Computed values

gaseous P(SiMe3)Cl2⁻ (doublet, anion of: dichloro(trimethylsilyl)phosphine) was studied in ωB97X-D3(BJ), where its r(P-Si) equals 2.249 Å, its P–Cl interatomic distance (central atom to ligand) equals 2.357 Å, its chlorine–phosphorus–chlorine angle equals 152 deg and its Cl–P–Si interatomic angle equals 88 deg.